Within r2SCAN+rVV10, the etch step (*O)SiF3 + COF2(g) → *OCOF + SiF4(g) (COF2 breaking the last Si-O back bond; once the site has reacted with 2 HF) on amorphous SiO<sub>2</sub> with a surface F coverage of 4.1 nm⁻² (initial d(Si-F) = 1.56, 1.57, 1.57 Å and d(Si-O) = 1.60 Å at the reacting Si, 1.60 Å bond broken, cell area 1.45 nm²) (remark: not checked against measurements; one patch of a glass that a learned potential made; one site of one small amorphous model; the surface is metastable, as it has a lower form) is found to have a reactant adsorption energy (negative if bound) of -0.36 eV, an energy of reaction for infinitely separated reactants and products of 0.11 eV, a reaction energy from separated reactants to separated products at the most favorable site found of -0.40 eV and an energy of reaction from infinitely separated reactants to surface-bound products prior to desorption of -0.32 eV.
Within HSE06-D3(BJ)//r2SCAN+rVV10, the reaction Si-H* + Al(OMe)3 → Si-Al(OMe)2* + MeOH (ligand exchange on a hydrogen-ended surface) on hydrogen-passivated Si(100)-2×1 surface with one H bonded to each dimer Si atom (simulation box cross-sectional area: 1.18 nm2) (remark: not checked against measurements) is found to have a reactant adsorption energy (negative if bound) of -0.69 eV, an energy of reaction ΔE<sub>r</sub> (reactants and products both separated) of 0.38 eV, a net energy change for adsorption plus surface reaction, starting from separated reactants and excluding product desorption of -0.79 eV and an energy of desorption of the volatile reaction product of 1.17 eV.
The reaction SiH3CH3(g) → SiH2CH3* + H* (dissociative adsorption) at the two atoms of one dimer (bare Ge and bare Ge) on 2×1-reconstructed clean Ge(001) surface at −1.5% biaxial in-plane strain (slab model with a 2.48 nm² lateral cell) was studied in RPBE//r2SCAN+rVV10 (remark: not checked against measurements), where its adsorption energy before reaction (negative if bound) equals 0.19 eV and its overall reaction energy, from the separated reactants to the product equals -0.73 eV.
The etch step (*N)SiF3 + H(g) → *N• + SiHF3(g) (H• breaking the last Si-N back bond, from the Si side; once the site has reacted with 2 HF) on β-Si<sub>3</sub>N<sub>4</sub>(0001) with 6.0 × 10¹⁴ F/cm² and 6.0 × 10¹⁴ NH/cm² (simulation box with 1.50 nm² in-plane area) was studied in rev-vdW-DF2//r2SCAN+rVV10 (remark: not checked against measurements), where its reactant adsorption energy (negative if bound) equals -0.07 eV, its energy of reaction for infinitely separated reactants and products equals 0.43 eV, its energy of reaction from infinitely separated reactants to surface-bound products prior to desorption equals 0.07 eV and its E<sub>des</sub> of the gaseous product equals 0.36 eV.
Within RPBE//r2SCAN+rVV10, the reaction O-H* + WF6 → O-WF5* + HF (first ligand exchange) on OH-terminated amorphous Al<sub>2</sub>O<sub>3</sub> (7.2 OH/nm²) (slab model with a 1.11 nm² lateral cell) (remark: not checked against measurements; one patch of a glass that a learned potential made; other bonds change too) is found to have an adsorption energy before reaction (negative if bound) of 0.16 eV, an E<sub>rxn</sub> (separated products vs. separated reactants) of -0.14 eV, an E<sub>rxn</sub> with the gaseous product still adsorbed, relative to the separated reactants of -0.40 eV and a desorption energy of the volatile product of 0.26 eV.
The reaction GeH2(g) + Cl* → GeH2Cl* (insertion in a surface bond) at a surface Sn atom next to Ge on Cl-covered Ge(001)-2×1 (2.56 nm² cell) was studied in ωB97M-V//r2SCAN+rVV10 (remark: not checked against measurements), where its adsorption energy before reaction (negative if bound) equals -1.24 eV and its overall reaction energy, from the separated reactants to the product equals -2.16 eV.
The reaction OH* + H2O2 → OOH* + H2O (surface group's replacement) on hydroxylated monoclinic HfO<sub>2</sub>(-111), with 2.3 terminal OH and 2.3 bridging OH per nm² (simulation box cross-sectional area: 1.31 nm2) was studied in rev-vdW-DF2//r2SCAN+rVV10 (remark: not checked against measurements; includes a rearrangement of the surface; the reference surface relaxed to a lower form; the surface rearranged as it relaxed), where its reactant adsorption energy (negative if bound) equals -1.43 eV.